## GaPd2Pt2Fe4Si2Ge (I4mm, no. 107)
SCAN+rVV10 results
remark: doubtful: it includes the strain energy of another functional's geometry
ΔE_mix vs. P4mm Fe2PtPdSiGe and P4mm Fe2PtPdGaSi: 0.775 meV per atom